1. Y8InS4 [I4/m, no. 87]: anisotropic Eliashberg theory in r2SCAN superconducting transition temperature from anisotropic Eliashberg theory in r2SCAN, including any correction for spin-orbit coupling 0.0 K
2. Pb15TiO17 [Pmm2, no. 25]: DFT (r2SCAN) magnetic moment 0.00 μB per atom
3. BaBeSiO4 [Cm, no. 8]: r2SCAN, at 300 K with vibrations phonon-corrected volume V at 300 K from the r2SCAN meta-GGA 13.88 Å³/atom
4. Ca3Bi4 [Cmcm, no. 63]: r2SCAN+rVV10 formation energy from the elements -0.76 eV atom⁻¹